Computed values

| compound | symmetry | system | theory | lowest Γ-point phonon frequency excluding acoustic modes (imaginary reported as negative) [cm^-1] |
|---|---|---|---|---|
| Sn2PbSi | I-42d | +2% uniaxial strain along [110], other dimensions held | DFT (PBEsol) | 30.60 |